crystal; symmetry; system; theory; remark; result
zircon-type hafnium(IV) silicate; -; defect pair of an aluminum-on-silicon substitution and a fluorine-on-oxygen substitution, charge -1, spin 1/2, about Cs symmetry, nucleus: O with 1 Si at 1.60 Å and 2 Hf at 2.18 to 2.19 Å, 2.18 Å from the atom with the most spin, mean of 2 alike; PBEsol on HSE06 geometries; "this charge is never the stable one; the sign means little, as η is near 1"; nuclear quadrupole coupling constant of ¹⁷O 2.41 MHz
alpha-aluminum(III) oxide; -; defect pair of a carbon-on-oxygen substitution and a gallium-on-aluminum substitution, charge +3, spin 1/2, about C1 symmetry, nucleus: O with 3 Al at 1.84 to 1.96 Å and 1 Ga at 1.91 Å, 2.58 Å from the atom with the most spin; r²SCAN on HSE06 geometries; -; "nuclear quadrupole coupling constant of ¹⁷O 3.10 MHz; spin-up minus spin-down electron count in the atom's Voronoi cell 0.052 electrons"
monoclinic hafnium(IV) oxide; P21/c; defect pair of a lanthanum-on-hafnium substitution and a tungsten-on-hafnium substitution, charge -1, spin 1, about C1 symmetry, nucleus: O with 2 Hf at 2.05 to 2.09 Å and 1 W at 2.08 Å, 2.08 Å from the atom with the most spin; r²SCAN on HSE06 geometries; -; "nuclear quadrupole coupling constant of ¹⁷O -2.89 MHz; spin-up minus spin-down electron count in the atom's Voronoi cell 0.080 electrons"
hexagonal lanthanum sesquioxide; -; defect pair of a zirconium-on-lanthanum substitution and interstitial oxygen, charge +2, spin 1/2, about C1 symmetry, nucleus: O with 1 Zr at 2.10 Å, 1 O at 2.41 Å and 3 La at 2.52 to 2.57 Å, 2.41 Å from the atom with the most spin; r²SCAN on HSE06 geometries; -; "nuclear quadrupole coupling constant of ¹⁷O -1.57 MHz; spin-up minus spin-down electron count in the atom's Voronoi cell 0.146 electrons"
HfZrO4; Pc; F on O's site next to W on Hf's site, polar orthorhombic phase, Hf and Zr in alternate (001) planes, charge +1, spin 1, on the O site with 2 Hf and 1 Zr at a mean 2.11 Å, about C1 symmetry, nucleus: O with 1 W at 2.07 Å, 2 Zr at 2.15 to 2.28 Å and 1 Hf at 2.23 Å, 2.07 Å from the atom with the most spin; DD-PBE0 on HSE06 geometries; the sign means little, as η is near 1; nuclear quadrupole coupling constant of ¹⁷O -1.55 MHz
m-zirconium(IV) oxide; -; defect pair of a gallium-on-zirconium substitution and a gallium-on-zirconium substitution, charge -1, spin 1/2, about C1 symmetry, nucleus: O with 1 Ga at 1.91 Å and 2 Zr at 2.10 to 2.13 Å, 2.77 Å from the atom with the most spin; r²SCAN on HSE06 geometries; this charge is never the stable one; "nuclear quadrupole coupling constant of ¹⁷O -3.29 MHz; spin-up minus spin-down electron count in the atom's Voronoi cell 0.019 electrons"
beta-gallium sesquioxide; C2/m; carbon at an interstitial site, charge +1, spin 1/2, about C1 symmetry, nucleus: O with 1 C at 1.40 Å and 2 Ga at 1.93 to 2.10 Å, 1.4 Å from the atom with the most spin; PBEsol on HSE06 geometries; "this charge is never the stable one; the sign means little, as η is near 1"; nuclear quadrupole coupling constant of ¹⁷O -6.42 MHz
wurtzite ZnO; P63mc; Ir on Zn's site, charge +2, spin 1/2, about Cs symmetry, nucleus: O with 4 Zn at 1.94 to 1.98 Å, 5.05 Å from the atom with the most spin, mean of 2 alike; PBEsol on HSE06 geometries; sensitive to the k-mesh; "nuclear quadrupole coupling constant of ¹⁷O -0.49 MHz; spin-up minus spin-down electron count in the atom's Voronoi cell 0.009 electrons"